Computed values

crystal, space group, theory, energy of mixing from Si3N4 and Ge3N4 in the P63/m structure [meV/atom]
Si2GeN4, P21/m, PBEsol, 6.821